{"compound": "tetragonal CrMnFe", "space_group": "I4mm", "method": "r²SCAN + spin-orbit coupling", "m_orb(Cr) for M ∥ c [Bohr magnetons]": -0.011, "m_orb(Mn) for M ∥ c [Bohr magnetons]": 0.008, "m_orb(Fe) for M ∥ c [Bohr magnetons]": 0.043, "m_L(Cr) with spins along the a direction [Bohr magnetons]": -0.015, "m_L(Mn) with spins along the a direction [Bohr magnetons]": 0.010, "m_L(Fe) with spins along the a direction [Bohr magnetons]": 0.046}
{"compound": "orthorhombic FeNiGaAl", "space_group": "Pmmm", "method": "r²SCAN + spin-orbit coupling", "orbital magnetic moment of iron with spins along the b axis [Bohr magnetons]": 0.039, "m_orb(Fe) for M ∥ c [Bohr magnetons]": 0.048}
{"compound": "K2LiCrH6", "space_group": "P-3m1", "method": "r²SCAN + spin-orbit coupling", "local orbital moment on Cr with [0 −0.01 1] as the spin quantisation axis [Bohr magnetons]": -0.013, "m_L(Cr) with spins along the a direction [Bohr magnetons]": -0.013}
{"compound": "tetragonal FePt₆Cu₂", "space_group": "P4₂/mnm", "method": "r²SCAN + spin-orbit coupling", "m_orb(Fe) for M ∥ c [Bohr magnetons]": 0.080, "orbital moment μ_L of Fe with magnetisation parallel to [110] [Bohr magnetons]": 0.066}
{"compound": "monoclinic ScInCrF₆", "space_group": "C2", "method": "r²SCAN + spin-orbit coupling", "local orbital moment on Cr with [0.92 0 1] as the spin quantisation axis [Bohr magnetons]": -0.010}
{"compound": "tetragonal CrFeRh₆", "space_group": "P4/mmm", "method": "r²SCAN + spin-orbit coupling", "m_orb(Cr) for M ∥ c [Bohr magnetons]": 0.011, "m_orb(Fe) for M ∥ c [Bohr magnetons]": 0.057, "m_L(Cr) with spins along the a direction [Bohr magnetons]": 0.003, "m_L(Fe) with spins along the a direction [Bohr magnetons]": 0.065}
{"compound": "tetragonal MnFeCo₂", "space_group": "P4/mmm", "method": "r²SCAN + spin-orbit coupling", "m_orb(Mn) for M ∥ c [Bohr magnetons]": 0.012, "m_orb(Fe) for M ∥ c [Bohr magnetons]": 0.048, "m_L(Mn) with spins along the a direction [Bohr magnetons]": 0.012, "m_L(Fe) with spins along the a direction [Bohr magnetons]": 0.047}
{"compound": "FeNiIr6", "space_group": "P4/mmm", "method": "r²SCAN + spin-orbit coupling", "m_L(Ni) with spins along the a direction [Bohr magnetons]": 0.004, "m_orb(Fe) for M ∥ c [Bohr magnetons]": 0.095, "m_orb(Ni) for M ∥ c [Bohr magnetons]": -0.012}
{"compound": "orthorhombic Sc₆Co₅Ni", "space_group": "Cmmm", "method": "r²SCAN + spin-orbit coupling", "orbital magnetic moment of nickel with spins along the b axis [Bohr magnetons]": 0.030}
{"compound": "tetragonal FeRhPd₆", "space_group": "P4/mmm", "method": "r²SCAN + spin-orbit coupling", "m_orb(Fe) for M ∥ c [Bohr magnetons]": 0.055, "m_orb(Rh) for M ∥ c [Bohr magnetons]": 0.130, "m_L(Fe) with spins along the a direction [Bohr magnetons]": 0.068, "m_L(Rh) with spins along the a direction [Bohr magnetons]": 0.160}
{"compound": "hexagonal TiMn₂GaC₂", "space_group": "P6₃/mmc", "method": "r²SCAN + spin-orbit coupling", "m_orb(Mn) for M ∥ c [Bohr magnetons]": 0.011, "m_L(Mn) with spins along the a direction [Bohr magnetons]": 0.017}
{"compound": "tetragonal TiMnNi₂Pt₂Al₂", "space_group": "P4̄m2", "method": "r²SCAN + spin-orbit coupling", "m_L(Pt) with spins along the a direction [Bohr magnetons]": 0.017}
{"compound": "cubic SrCaFeNbO₆", "space_group": "F4̄3m", "method": "r²SCAN + spin-orbit coupling", "orbital moment μ_L of Fe with magnetisation parallel to [1 1̄ 1] [Bohr magnetons]": 0.014, "orbital moment μ_L of Fe with magnetisation parallel to [110] [Bohr magnetons]": 0.014}
{"compound": "monoclinic Cr₂HfS₄", "space_group": "C2/m", "method": "r²SCAN + spin-orbit coupling", "local orbital moment on Cr with [0.90 0 1] as the spin quantisation axis [Bohr magnetons]": -0.017, "local orbital moment on Hf with [0.90 0 1] as the spin quantisation axis [Bohr magnetons]": -0.054, "orbital magnetic moment of chromium with spins along the b axis [Bohr magnetons]": -0.012, "orbital magnetic moment of hafnium with spins along the b axis [Bohr magnetons]": -0.026}
{"compound": "tetragonal La₂CoIr₃P₄", "space_group": "P4̄m2", "method": "r²SCAN + spin-orbit coupling", "m_orb(Co) for M ∥ c [Bohr magnetons]": 0.047, "orbital moment μ_L of Co with magnetisation parallel to [110] [Bohr magnetons]": 0.048}
{"compound": "tetragonal MoFeIr₂", "space_group": "I4/mmm", "method": "r²SCAN + spin-orbit coupling", "m_orb(Mo) for M ∥ c [Bohr magnetons]": 0.033, "m_orb(Fe) for M ∥ c [Bohr magnetons]": 0.061, "m_orb(Ir) for M ∥ c [Bohr magnetons]": 0.004, "m_L(Fe) with spins along the a direction [Bohr magnetons]": 0.071, "m_L(Ir) with spins along the a direction [Bohr magnetons]": 0.011}